DFT results

| crystal | symmetry | system | functional | remark | substitution energy [eV] |
|---|---|---|---|---|---|
| manganese tetraphosphide (MnP4) | Cc, no. 9 | Sn incorporated on the P sublattice (SnP) (site 8 of 8), site fraction 1/32 | r²SCAN+rVV10 | - | 2.44 |
| ScCd3InO6 | R3m | Pb substituting for In, 1 in 4 | SCAN+rVV10 | doubtful: it includes the strain energy of another functional's geometry | 2.06 |
| 4H-tin disulfide | - | Sc incorporated on the Sn sublattice (ScSn), site fraction 1/8 | HSE06+D3(BJ) | - | -2.25 |
| La4GeAs2 | I-42d, no. 122 | P incorporated on the As sublattice (PAs), site fraction 1/8 | LDA | doubtful: it includes the strain energy of another functional's geometry | 0.04 |
| RbKHgTe | F-43m, no. 216 | Sr incorporated on the K sublattice (SrK), site fraction 1/8 | MS-B86bl | doubtful: it includes the strain energy of another functional's geometry | 0.10 |
| Cd6SeTe5 | P1, no. 1 | Br incorporated on the Se sublattice (BrSe), site fraction 1/4 | SevenNet-0 (machine-learned potential) | - | -0.30 |
| SrCa2Cu2 | P4/mbm, no. 127 | K incorporated on the Sr sublattice (KSr), site fraction 1/6 | HSE06 | doubtful: it includes the strain energy of another functional's geometry | 0.74 |
| ScVO4 | C2/c | Bi substituting for V, 1 in 4 | optPBE-vdW | - | 6.43 |
| InGa3Se3S | - | Fe incorporated on the Ga sublattice (FeGa) (next to 1 In, 1 S and 2 Se) in a sheet, site fraction 1/12 | HSE06 | - | 0.96 |
| Cu2Al3 | P-3m1, no. 164 | Ta incorporated on the Al sublattice (TaAl) (6-fold site), site fraction 1/27 | r2SCAN | - | 2.10 |
| YScPd4Sn2 | R-3m, no. 166 | Sb incorporated on the Sn sublattice (SbSn), site fraction 1/8 | SCAN+rVV10 | doubtful: it includes the strain energy of another functional's geometry | -0.03 |
| In3Al3As4Sb2 | P2, no. 3 | Cd incorporated on the In sublattice (CdIn) (next to 2 As and 2 Sb), site fraction 1/6 | vdW-DF3-opt2 | doubtful: it includes the strain energy of another functional's geometry | 0.52 |
| L12 Ni3Sn | - | Ag incorporated on the Sn sublattice (AgSn), site fraction 1/8 | LDA | doubtful: it includes the strain energy of another functional's geometry | 2.18 |
| WTiC2 | P31m, no. 157 | Nb incorporated on the Ti sublattice (NbTi) (3-fold site), site fraction 1/9 | HSE06 | - | -0.14 |
| Ta3WS7Se | Cm, no. 8 | Sb incorporated on the S sublattice (SbS) (site 2 of 7), site fraction 1/21 | rVV10 | - | 2.53 |
| ZrFe3B2 | P6/mmm, no. 191 | S incorporated on the B sublattice (SB), site fraction 1/12 | r2SCAN | doubtful: it includes the strain energy of another functional's geometry | 0.24 |
| MgHg2Zn2Te5 | R3m, no. 160 | Ga incorporated on the Hg sublattice (GaHg) (site 1 of 2), site fraction 1/8 | vdW-DF3-opt2 | doubtful: it includes the strain energy of another functional's geometry | 0.05 |
| Li2SnGeS4 | Cm, no. 8 | Si incorporated on the Ge sublattice (SiGe), site fraction 1/4 | r2SCAN | - | -1.08 |
| CdZn3Se3Te | R3m, no. 160 | Ag incorporated on the Cd sublattice (AgCd), site fraction 1/4 | HSE06 | doubtful: it includes the strain energy of another functional's geometry | 1.96 |
| CdHg4Zn2Te7 | Imm2, no. 44 | Se incorporated on the Te sublattice (SeTe) (site 3 of 7), site fraction 1/14 | r²SCAN+D3(BJ)-ATM | - | -0.26 |
| Li2CaMgCl6 | R3, no. 146 | Sb incorporated on the Mg sublattice (SbMg), site fraction 1/4 | PBEsol | - | 4.98 |
| δ′-dititanium nitride | - | Na incorporated on the Ti sublattice (NaTi), site fraction 1/20 | PBEsol | - | 3.74 |
| Cr3Si-type V3Pt | - | Nb incorporated on the vanadium sublattice (Nb_V), site fraction 1/24 | PBEsol | - | 0.29 |
| SnGe5 | P1, no. 1 | Bi incorporated on the Sn sublattice (BiSn) (site 2 of 2), site fraction 1/6 | r2SCAN | - | 1.04 |
| orthorhombic lanthanum indate | Pnma, no. 62 | Rh incorporated on the In sublattice (RhIn), site fraction 1/8 | PBEsol | - | 2.12 |
| Mg3Zn4O7 | C2, no. 5 | Cl incorporated on the O sublattice (ClO) (site 3 of 4), site fraction 1/14 | SevenNet-l3i5 (machine-learned potential) | - | 2.14 |
| epsilon-ditungsten carbide | - | Mg incorporated on the W sublattice (MgW), site fraction 1/18 | HSE06 | - | 0.09 |
| MgNiP | P63/mmc | S substituting for P, 1 in 8 | HSE06 | doubtful: it includes the strain energy of another functional's geometry | -0.63 |
| Ti6Co7Al16 | Fm-3m, no. 225 | Mn incorporated on the Co sublattice (MnCo) (site 1 of 2), site fraction 1/7 | AM05 | doubtful: it includes the strain energy of another functional's geometry | 1.53 |
| YPd6Cu6 | C2/m | Cd substituting for Pd (site 3 of 3), 1 in 12 | PET-OMat-S (machine-learned potential) | - | 0.07 |
| reidite (zirconium silicate) | - | S incorporated on the O sublattice (SO), site fraction 1/16 | N12 | doubtful: it includes the strain energy of another functional's geometry | 5.45 |
| TiNi2Si3 | I4/mmm | Cu substituting for Ni (5-fold site), 1 in 16 | r²SCAN+rVV10 | doubtful: it includes the strain energy of another functional's geometry | 1.54 |